## Y$_{2}$SeI$_{2}$ in P$\bar{3}$m1
r2SCAN+rVV10 results
ρ$_{calc}$: 5.42 g/cm3
energy relative to the most stable decomposition products: -43 meV/atom
cohesive energy: 4.61 eV per atom
density of states at the Fermi level: 0.32 per eV per atom

## TaWAs2 in P-6m2
r2SCAN results
ρ$_{calc}$: 12.75 g/cm3
energy relative to the most stable decomposition products: 159 meV/atom
density of states at the Fermi level: 0.49 per eV per atom

## Ge2Sb2Te5 in R-3m
r2SCAN+D4 results
ρ$_{calc}$: 6.25 g/cm3
energy relative to the most stable decomposition products: 16 meV/atom
measured: Ge2Sb2Te5 (phase not stated): density = 6.15 g/cm³ (approximate)

## Hf2BN in R3m
r2SCAN results
ρ$_{calc}$: 12.79 g/cm3
energy relative to the most stable decomposition products: 37 meV/atom
cohesive energy: 7.30 eV per atom
density of states at the Fermi level: 0.39 per eV per atom

## CsBiP$_{2}$Se$_{6}$ in P2$_{1}$
r2SCAN+rVV10 results
ρ$_{calc}$: 4.95 g/cm3
energy relative to the most stable decomposition products: -23 meV/atom
cohesive energy: 3.17 eV per atom

## Au$_{5}$Cd in R32
r2SCAN results
ρ$_{calc}$: 16.99 g/cm3
energy relative to the most stable decomposition products: 5 meV/atom
cohesive energy: 3.13 eV per atom
density of states at the Fermi level: 0.27 per eV per atom

## Ba$_{2}$Sn$_{2}$TeS$_{3}$ in Pc
r2SCAN results
ρ$_{calc}$: 4.77 g/cm3
energy relative to the most stable decomposition products: 16 meV/atom
cohesive energy: 4.13 eV per atom

## PbCdS$_{2}$ in R$\bar{3}$m
PBEsol results
ρ$_{calc}$: 7.07 g/cm3

## Ti$_{4}$Mo$_{2}$TcCu in P4/mmm
PBE results
ρ$_{calc}$: 7.35 g/cm3
energy relative to the most stable decomposition products: 21 meV/atom
cohesive energy: 5.72 eV per atom
density of states at the Fermi level: 0.97 per eV per atom

## SrPd$_{2}$Ge$_{2}$ in I4/mmm
r2SCAN results
ρ$_{calc}$: 7.44 g/cm3
cohesive energy: 4.28 eV per atom
density of states at the Fermi level: 0.533 per eV per atom

## YCdGe in I4/mmm
r2SCAN results
ρ$_{calc}$: 6.78 g/cm3
energy relative to the most stable decomposition products: 15 meV/atom
cohesive energy: 3.69 eV per atom
density of states at the Fermi level: 0.25 per eV per atom

## C54 TiGe$_{2}$ in Fddd
r2SCAN results
ρ$_{calc}$: 6.76 g/cm3
cohesive energy: 4.53 eV per atom
density of states at the Fermi level: 0.349 per eV per atom
measured: density = 6.69 g/cm³ (TiSi2 type, X-ray)